Calculated properties

lone P ad-atom on Ag(111) | transition-state theory on RPBE with r2SCAN+rVV10's prefactor (remark: the same calculation in r2SCAN+rVV10 missed its lab check on barriers) | adatom hop rate per path along the easy diffusion direction at 25 °C 6.1e+10 s⁻¹ | adatom hop rate per path along the easy diffusion direction at 100 °C 1.4e+11 s⁻¹
a single Ta adatom on bare WC(0001), ending in W | r2SCAN+rVV10 (remark: this method missed its lab check on metal adatoms) | adsorption energy relative to the free atom (negative = bound) -6.656 eV
reactant complex of the gas-phase oxidative addition IrCp + HCl → IrHCpCl, triplet state | ωB97X-D3(BJ) | S_rel (298 K, 1 bar, separated reactants as zero) -136.6 J/(mol K) | q_Hirshfeld (first reactant fragment) -0.21 e | net unpaired spin population on the atoms from the first reactant 1.91
the reaction HfF3* → HfF2* + F* on Hf/N-terminated HfN(100) | harmonic transition-state theory on r2SCAN+rVV10//rev-vdW-DF2 (remark: the same calculation in rev-vdW-DF2 missed its lab check on barriers) | base-10 logarithm of the forward reaction rate constant in s⁻¹ at 200 °C 0.7 | base-10 logarithm of the forward reaction rate constant in s⁻¹ at 300 °C 2.7 | base-10 logarithm of the forward reaction rate constant in s⁻¹ at 400 °C 4.1 | log10 of the backward rate constant in site⁻¹ s⁻¹ at 300 °C and unit coverages 4.9
wurtzite GaN, Pt substitutional on Ga (Pt_Ga), charge +2, spin 1/2, about Cs symmetry, nucleus: N with 4 Ga at 1.92 to 1.96 Å, 4.91 Å from the atom with the most spin, mean of 2 alike | r2SCAN on HSE06 geometries (remark: in a test radical the isotropic part was over 25% off the all-electron value) | ¹⁴N Fermi contact hyperfine constant 4.59 MHz | nitrogen-14 anisotropic hyperfine parameter (A∥ − a)/2 1.49 MHz
nitrogen atom adsorbed on the (100) surface of molybdenum, least tightly bound of 8 adsorbed N per cell (10.1 per nm²), on its energetically most favorable site, with the others kept on the surface | rev-vdW-DF2 | smallest of the three nitrogen vibration frequencies in the rigid-lattice approximation 296 cm-1 | wavenumber ν̃ of the second highest of three localised nitrogen vibrations in a static lattice 398 cm-1 | highest of the three vibrational frequencies of N (host atoms fixed) 509 cm-1
bare Al(111), band of the antisymmetric Si-C stretch of CH3 bonded to Si (mixed with the rock of CH3 bonded to Si; 2 modes per cell) at the reacting site after the step SiMe3(NMe2) → SiMe3* + NMe2*, 1.1 nm² cell | r2SCAN+rVV10 (remark: the product may have lower forms) | d_avg of the bonds involved in the stretching mode 1.884 angstrom | Cartesian interatomic force constant along the bond 13.3 eV/Å² | relative weight of the specified vibration in the band 54 %
Ta(CH3)3Cl2* → Ta(CH2)(CH3)2Cl2* + H* on Al-terminated Al3Ta(110) with 17.2 H nm⁻² preadsorbed, surface cell area 1.4 nm² | optB88-vdW//rev-vdW-DF2 (remark: the same calculation in rev-vdW-DF2 missed its lab check on clean surfaces' barriers; the surface itself rearranges; the layer rearranges into a higher form than its reference, and a lower one may exist; the search may have missed a lower arrangement of the layer; may include a further rebuilding of the surface; a lower path may have been missed) | activation energy from the adsorbed reactant 1.46 eV | energy of the activated complex relative to the reactant in the gas phase 0.69 eV
all-amorphous HfO2-on-InGa3Zn2O8 stack, In atom (bonded to 6 O at 2.03 to 2.39 Å; 0.9 Å from the defect's centre; 2.3 Å into the amorphous InGa3Zn2O8 from the interface) at a Ga vacancy with added H (charge +1; spin moment 1 μB; 1.4 Å into the amorphous InGa3Zn2O8 from the interface) in a stack | r2SCAN ΔSCF on HSE06 geometries (remark: atoms' shifts narrowly missed their lab check; one small model of the interface; the mean of any spin-split line; includes a wider rearrangement of the stack; atoms move off their sites; the passivant doesn't stay bonded at the defect) | E_B(In 3d, with defect) − E_B(In 3d, same atom without defect) 0.07 eV
gas-phase dissociative electron attachment e⁻ + SnMe3(NiPr2) → SnMe3⁻ + NiPr2 | PBE0-D3(BJ)//ωB97X-D3(BJ) (remark: not checked against measurements) | thermochemical threshold at 0 K 1.04 eV
amorphous La2Si2O7 network, reaction Si-O + H2 → Si-H + H-O of one molecule with one Si-O bond, one scissile bond (1.59 Å, chosen for a low TS), attacked Si center bound to 4 O, leaving-group O to 1 Si and 2 La at 94° and 114° to the scissile bond | PBE0-D3(BJ) on r2SCAN+rVV10 geometries (remark: a learned potential made the glass) | calculated Γ-point band gap of the cell before the molecule is introduced 6.59 eV | calculated Γ-point band gap of the supercell in the pre-reaction complex 6.63 eV
amorphous InGaO_x (In/Ga = 1/2), O atom (bonded to 2 In and 1 Ga; 3.52 Å from the defect) at an O vacancy with one H 4.3 Å away (charge +1; as H on metal; the missing O was bonded to 1 In and 2 Ga; the metals nearest to the vacant site are Ga at 1.9 Å, In at 2.0 Å, Ga at 2.3 Å, In at 2.9 Å and Ga at 3.5 Å) | DFT (r2SCAN) (remark: not checked against measurements; a learned potential made the glass; without the cell's charged background, about 0.2 eV higher per unit of positive charge; with the core hole its sign may differ) | O 1s binding energy shift in the initial-state approximation, relative to the O mean in the pristine film -0.01 eV | initial-state O 1s core-level shift (CLS) from the same atom's binding energy in the pristine structure -0.29 eV
AlFI2(ads) → AlI2(ads) + F(ads) on Al-terminated Ni2Al3(10-11) | rev-vdW-DF2 | Al-F bond length in the transition state (breaking bond) 3.18 angstrom | TS imaginary mode frequency with a frozen slab (absolute value) 34 cm-1 | net QTAIM charge on the adsorbate in the transition state -1.55 e | ZPE difference between transition state and initial state -0.02 eV
reaction of [VO(H2O)5]²⁺ with C2H6O7P2²⁻ in water to give [VO(C2H6O7P2)(H2O)3] and 2 H2O, ligand, in any protonation state: 1-hydroxyethane-1,1-diphosphonate | ωB97M-V/SMD//B3LYP-D4 with no outer waters (remark: this method missed its lab check; the method's mean absolute error on like measurements is 9.3 log units) | log K for binding at 25 °C 19.8 | standard Gibbs energy of reaction (Δ_rG°) at 25 °C -112.9 kJ/mol
amorphous Ga2O3, H atom (neighbours Ga at 1.64 Å (which has 4 O), Ga at 1.81 Å (4 O); nearest O at 2.35 and 2.36 Å) at an O vacancy with one H 2.6 Å away (charge -1; as H on metal; the missing O was bonded to 4 Ga; the metals nearest to the vacant site are Ga at 1.5 Å, Ga at 1.8 Å, Ga at 2.3 Å, Ga at 2.3 Å and Ga at 3.3 Å) | HSE06 on r2SCAN geometries (remark: such values missed their lab check, which had only other elements; a learned potential made the glass; metals trap two of the electrons) | C_Q(²H) 0.056 MHz | η (EFG) 0.80
amorphous Al2O3 between TaN(001) electrodes with 4.8 more O per nm², N atom (bonded to 5 Ta at 2.07 to 2.34 Å; 2.3 Å from the defect's centre; 4.0 Å into the electrode from the electrode's other outer plane) at interstitial O (3.3 Å into the electrode from the electrode's outer plane) in a stack | LAK ΔSCF on r2SCAN geometries (remark: atoms' shifts narrowly missed their lab check; one small model of the interface; the stack has a lower, rebuilt form; includes a wider rearrangement of the stack) | E_B(N 1s, with defect) − E_B(N 1s, same atom without defect) -1.12 eV